Computed values

## NiGe (C2/m)
r2SCAN meta-GGA results
elastic stiffness constant C$_{44}$: 78.6 GPa
elastic stiffness constant C$_{55}$: 46.4 GPa
elastic stiffness constant C$_{66}$: 79.3 GPa
elastic stiffness constant C$_{15}$: -14.5 GPa
elastic stiffness constant C$_{25}$: 1.5 GPa
elastic stiffness constant C$_{35}$: -27.3 GPa

## orthorhombic LaPtGe$_2$ (Cmcm)
r2SCAN meta-GGA results
Re(ε) at 633 nm: 2.2
imaginary part of the dielectric function at 633 nm: 15

## cubic Ni$_8$RuSe$_8$ (Fm$\bar{3}$m)
r2SCAN meta-GGA results
bulk modulus: 115 GPa

## trigonal BaTi(AsO$_4$)$_2$ (P$\bar{3}$)
r2SCAN meta-GGA results
elastic stiffness constant C$_{11}$: 94.1 GPa
elastic stiffness constant C$_{12}$: 8.0 GPa
elastic stiffness constant C$_{13}$: 32.1 GPa
elastic stiffness constant C$_{33}$: 68.3 GPa
elastic stiffness constant C$_{44}$: 34.8 GPa
elastic stiffness constant C$_{14}$: 2.6 GPa